With PET-OMat-S (machine-learned potential), we obtain for ScInN2 (R-3m) a bulk modulus B_0 of 176 GPa.